- KLi2Bi in Pmmn: hybrid DFT (HSE06) mean electron effective mass 0.15 m_e
- HfRuI6 in P-31m, No. 162: LDA+SOC mean electron effective mass 1.14 m_e